Calculated properties

We ran r2SCAN+rVV10 on Tc(HF2)F4 (space group P-1) and found that its effective hole mass 8° away from the [111] direction is 4.5 m₀, its effective hole mass 7° away from the [1−10] direction is 13 m₀ and its effective hole mass 3° away from the [11−1] direction is 45 m₀.
When Cs2Li2TiSe4 (space group C222) is calculated with r2SCAN+rVV10, the hole eff. mass (c direction) is 0.94 m₀, the effective hole mass parallel to b is 0.97 m₀ and the effective mass of holes in the a direction is 1.5 m₀.